NbRu3O8 (C2/m) (+2% biaxial strain in the (001) plane) was studied in PBEsol, where its DOS within ~0.4 eV of E_F equals 0.700 states/eV per atom, its energy difference ΔE with respect to the unstrained lattice equals 5.561 meV per atom and its direction-averaged in-plane stress σ_ip (positive for tension) equals 4.527 GPa. Within HSE06, Sc4AsTeSeS (P2/m) (remark: doubtful: it includes the strain energy of another functional's geometry) is found to have a heat of formation of -1.7 eV/atom. Within SevenNet-0 (machine-learned potential), Mn6Te5S (R32) (remark: not the ground state) is found to have a shear modulus (VRH average) of 20.35 GPa, a polycrystalline Young's modulus (Hill) of 52.49 GPa, an elastic stiffness coefficient c11 of 73.47 GPa, an elastic stiffness coefficient c12 of 26.77 GPa, an elastic stiffness coefficient c13 of 29.28 GPa and an elastic stiffness coefficient c33 of 58.26 GPa. Within r²SCANh, CsAlTe2 (Ama2) is found to have a calculated energy gap of 3.0 eV. Within PBEsol, NaAcFeH6 (P3m1) is found to have an a-axis lattice constant of 4.884 angstrom, a lattice constant c of 4.411 angstrom, a theoretical density of 5.684 g/cm³ and a mean distance to the closest neighbouring atom of 1.782 angstrom. Within HISS, Y9Al3SO2 (P-3m1) (+0.75% axial strain in the [0001] direction) is found to have a calculated energy gap of 0.0 eV. Within HSE06, InScN2 (P3m1) is found to have an atomic volume of 14 Å³ per atom. Ta2C (I4/mcm) was studied in MS1, where its DOS within ~0.2 eV of E_F equals 0.407 states/eV per atom. Within r²SCAN+D4, MgZn2 (C2/c) is found to have a calculated energy gap of 0.0 eV. When MgZn2 (phase not stated) is measured, the band gap is 0 eV (metallic, no gap). Nb2CoAl4 (Cm) (ISPIN = 1) was studied in LDA, where its DOS within ~0.4 eV of E_F equals 0.624 states/eV per atom. Ba2PbSn2O7 (I4/mmm) (under 10 GPa pressure) was studied in HSE06, where its calculated energy gap equals 4.5 eV. Within BEEF-vdW, CdHfF6 (P-3) is found to have a calculated energy gap of 4.0 eV. Within rev-vdW-DF2, ZrNbPt12Sb2 (I4/mmm) (remark: doubtful: it includes the strain energy of another functional's geometry) is found to have a heat of formation of -0.5 eV/atom. Within HSE06+D3, C7H5As (Pc) is found to have a calculated energy gap of 3.3 eV. Sc2SbTe (Pmmn) was studied in optB88-vdW, where its heat of formation equals -1.1 eV/atom. Within rev-vdW-DF2, Sb3S4 (C2/m) is found to have a DOS within ~0.2 eV of E_F of 0.282 states/eV per atom.